Calculated properties

Compound, Space group, System, Functional, Remark, Surface energy [J/m2]
PdSc₂Zn₆, C2/m, "(110)-oriented surface, 9.5 Å slab", r2SCAN meta-GGA, -, 1.23
AlCr₄Te₈, F-43m, "(001)-oriented surface, 11.1 Å slab", GGA-PBEsol, -, 0.28
Fe₇Zr₆, R-3m, "(10-11)-oriented surface, 4.2 Å slab", r2SCAN meta-GGA, doubtful: it includes the strain energy of another functional's geometry, 2.14
Al₅Cu, P4/mmm, "(101)-oriented surface, 10.9 Å slab", HISS, doubtful: it includes the strain energy of another functional's geometry, 1.18
CoFe₂, P-6m2, "(11-20)-oriented surface, 6.1 Å slab", r2SCAN meta-GGA, doubtful: the reference from which the result counts may be unsound, -0.66
Pd₆SiZn, I4/mmm, "(100)-oriented surface, 4.0 Å slab", r2SCAN meta-GGA, -, 1.37
NbNiAs, Pnma, "(100) surface, 6.2 Å film", PET-OMat-S (machine-learned potential), -, 2.00
AuBaO₂, R-3m, "(11-20)-oriented surface, 10.4 Å slab", optB86b-vdW, doubtful: it includes the strain energy of another functional's geometry, 0.51
Ga₅Ti₄V, P4/mmm, "(101)-oriented surface, 8.1 Å slab", r²SCAN+D3(BJ)-ATM, doubtful: it includes the strain energy of another functional's geometry, 2.12
Ba2Cu4Zn5, C2/m, "(100) surface, 15.3 Å film", SevenNet-l3i5 (machine-learned potential), -, 0.78
MoTa₂Ti, Immm, "(010)-oriented surface, 6.9 Å slab", EAM (force field), -, 1.89
C₄HfNbTa₂, R3m, "(11-20)-oriented surface, 4.8 Å slab", DFT-LDA, doubtful: it includes the strain energy of another functional's geometry, 4.06